Calculated properties

## Fe5AlSi4 in P4/mmm, (110) surface, t_film = 7.8 Å
HSE06 hybrid DFT results
DOS within ~0.2 eV of E_F: 0.191 states/eV per atom

## InBi2Te4 in R-3m
r²SCAN+D4 results
DOS within ~0.2 eV of E_F: 0.472 states/eV per atom

## Mg3TiRh4 in R-3m, (10-10) surface, 3.8 Å film
DFT-LDA results
remark: doubtful
DOS within ~0.2 eV of E_F: 0.719 states/eV per atom

## Zr2TiNbN4 in P4mm
r2SCAN meta-GGA results
DOS within ~0.2 eV of E_F: 0.355 states/eV per atom

## Ru2Co3, slab model of the (001) surface, thickness ≈ 13 Å, indexed as {110} in the underlying cubic cell, Ir substituted for the outermost Ru
vdW-DF-C09 results
DOS within ~0.2 eV of E_F: 1.555 states/eV per atom
electron spin polarization in an energy window around E_F: -17.93 %
maximum local spin moment: 1.420 μB

## Ta5WMo6 in Immm, (001) surface, t_film = 20.3 Å
HSE06 hybrid DFT results
DOS within ~0.2 eV of E_F: 0.575 states/eV per atom

## RuPtNi2 in P4/mmm, (110) surface, t_film = 5.6 Å
r2SCAN meta-GGA results
remark: doubtful
DOS within ~0.2 eV of E_F: 1.341 states/eV per atom

## PdNi5 in P-62m, (10-10) surface, 7.5 Å film
PBEsol+SOC results
DOS within ~0.2 eV of E_F: 1.672 states/eV per atom
maximum local spin moment: 0.825 μB
largest orbital moment magnitude on any atom: 0.116 μB